DFT results

Crystal  Symmetry  Functional  Result
Fe3Cr5  Cmmm  DFT-r2SCAN  Cr-3d N(EF) per eV per Cr atom 0.15; Fe-3d N(EF) per eV per Fe atom 0.63
Ga7Mg12Sr2  P-3  DFT-r2SCAN  Sr-4d N(EF) per eV per Sr atom 0.50; Ga-4s N(EF) per eV per Ga atom 0.039; Ga-4p N(EF) per eV per Ga atom 1.04